Q: What does r2SCAN give for tetragonal (P42/nmc) ZrO2:Ba with Ba at a cation-site fraction of 3.12% and compensating V_O at an O-site fraction of 1.56% (clamped to the polar phase's (111) plane at -3% biaxial strain, in its own lowest orientation, one quasi-random Zr31BaO63 cell) (remark: the same calculation in r2SCAN+rVV10 missed its lab check; the tetragonal cell is distorted, and is tetragonal only on average)?
A: The energy relative to the polar Pca21 film is -43.3 meV per formula unit.

Task: estimate the r2SCAN+rVV10 result for polar Pca2₁ Hf0.5Zr0.5O2 containing Sc on 6.25% of cation sites together with compensating O-site vacancies on 1.56% of O sites (clamped to the polar phase's (111) plane at +3% biaxial strain, in its own lowest orientation, one quasi-random Hf15Zr15Sc2O63 cell) (remark: not checked against measurements).
Answer: energy relative to the polar Pca21 film 0.0 meV per formula unit

Task: estimate the r2SCAN result for the P21/c monoclinic phase of HfO2 with Sr dopants at 3.12% of cation sites and charge-neutralizing O vacancies at 1.56% of sites (clamped to the polar phase's (111) plane at -2% biaxial strain, in its own lowest orientation, one quasi-random Hf31SrO63 cell) (remark: not checked against measurements; the monoclinic phase is strongly distorted).
Answer: energy relative to the polar Pca21 film 4.5 meV per formula unit

Task: estimate the HSE06 on r2SCAN+rVV10 geometries result for tetragonal (P42/nmc) Hf0.5Zr0.5O2:Y with Y at a cation-site fraction of 6.25% and compensating V_O at an O-site fraction of 1.56% (clamped to the polar phase's (001) plane at -3% biaxial strain, in its own lowest orientation, one quasi-random Hf15Zr15Y2O63 cell) (remark: the same calculation in r2SCAN+rVV10 missed its lab check).
Answer: energy relative to the polar Pca21 film -12.0 meV per formula unit

Task: estimate the r2SCAN+rVV10 result for Y/Nb co-substituted ZrO2 (monoclinic, P21/c) with cation fractions of 6.25% and 6.25%, respectively (clamped to the polar phase's (001) plane at -2% biaxial strain, in its own lowest orientation, one quasi-random Zr28Y2Nb2O64 cell) (remark: not checked against measurements).
Answer: energy relative to the polar Pca21 film -19.9 meV per formula unit

Q: What does r2SCAN+rVV10 give for HfO2 in the antipolar orthorhombic phase, space group Pbca (No. 61) (clamped to the polar phase's (011) plane at 0% biaxial strain, in its own lowest orientation) (remark: not checked against measurements)?
A: The energy relative to the polar Pca21 film is -19.3 meV per formula unit.

Q: What does PBEsol give for the P21/c monoclinic phase of Hf0.5Zr0.5O2 with Ti dopants occupying 6.25% of cation sites (clamped to the polar phase's (001) plane at 0% biaxial strain, in its own lowest orientation, one quasi-random Hf15Zr15Ti2O64 cell) (remark: not checked against measurements)?
A: The energy relative to the polar Pca21 film is -53.6 meV per formula unit.

Task: estimate the r2SCAN result for Hf0.5Zr0.5O2 in the antipolar orthorhombic phase, space group Pbca (No. 61) (clamped to the polar phase's (001) plane at -1% biaxial strain, in its own lowest orientation, one quasi-random Hf16Zr16O64 cell) (remark: not checked against measurements).
Answer: energy relative to the polar Pca21 film -19.2 meV per formula unit

Task: estimate the r2SCAN+rVV10 result for polar Pca2₁ Hf0.5Zr0.5O2 containing Gd on 6.25% of cation sites together with compensating O-site vacancies on 1.56% of O sites (clamped to the polar phase's (111) plane at -1% biaxial strain, in its own lowest orientation, one quasi-random Hf15Zr15Gd2O63 cell) (remark: not checked against measurements).
Answer: energy relative to the polar Pca21 film 0.0 meV per formula unit

Task: estimate the LDA result for the P21/c monoclinic phase of ZrO2 with Mg dopants at 3.12% of cation sites and charge-neutralizing O vacancies at 1.56% of sites (clamped to the polar phase's (001) plane at -2% biaxial strain, in its own lowest orientation, one quasi-random Zr31MgO63 cell) (remark: not checked against measurements).
Answer: energy relative to the polar Pca21 film -24.3 meV per formula unit

Task: estimate the HSE06 on r2SCAN+rVV10 geometries result for polar orthorhombic (Pca21) HfO2 with Ba on 3.12% of the cation sites and compensating vacancies on 1.56% of the O sites (clamped to the polar phase's (001) plane at -3% biaxial strain, in its own lowest orientation, one quasi-random Hf31BaO63 cell) (remark: not checked against measurements).
Answer: energy relative to the polar Pca21 film -72.0 meV per formula unit

Q: What does HSE06 on r2SCAN+rVV10 geometries give for the P21/c monoclinic phase of Hf0.5Zr0.5O2 with Mg dopants at 3.12% of cation sites and charge-neutralizing O vacancies at 1.56% of sites (clamped to the polar phase's (001) plane at 0% biaxial strain, in its own lowest orientation, one quasi-random Zr16Hf15MgO63 cell) (remark: not checked against measurements)?
A: The energy relative to the polar Pca21 film is -54.3 meV per formula unit.

Q: What does HSE06 on r2SCAN+rVV10 geometries give for monoclinic (P21/c) ZrO2 with Sc on 6.25% of the cation sites and compensating vacancies on 1.56% of the O sites (clamped to the polar phase's (001) plane at 0% biaxial strain, in its own lowest orientation, one quasi-random Zr30Sc2O63 cell) (remark: not checked against measurements)?
A: The energy relative to the polar Pca21 film is -53.2 meV per formula unit.

Task: estimate the HSE06 on r2SCAN+rVV10 geometries result for tetragonal (P42/nmc) Hf0.5Zr0.5O2:Ca with Ca at a cation-site fraction of 3.12% and compensating V_O at an O-site fraction of 1.56% (clamped to the polar phase's (111) plane at 0% biaxial strain, in its own lowest orientation, one quasi-random Zr16Hf15CaO63 cell) (remark: the same calculation in r2SCAN+rVV10 missed its lab check).
Answer: energy relative to the polar Pca21 film 38.6 meV per formula unit

Q: What does LDA give for antipolar orthorhombic (Pbca) ZrO2 with Sr on 3.12% of the cation sites and compensating vacancies on 1.56% of the O sites (clamped to the polar phase's (001) plane at 0% biaxial strain, in its own lowest orientation, one quasi-random Zr31SrO63 cell) (remark: not checked against measurements)?
A: The energy relative to the polar Pca21 film is -11.1 meV per formula unit.

Task: estimate the HSE06 on r2SCAN+rVV10 geometries result for the P21/c monoclinic phase of HfO2 with Si dopants occupying 6.25% of cation sites (clamped to the polar phase's (111) plane at +1% biaxial strain, in its own lowest orientation, one quasi-random Hf30Si2O64 cell) (remark: not checked against measurements; the monoclinic phase is strongly distorted).
Answer: energy relative to the polar Pca21 film -16.0 meV per formula unit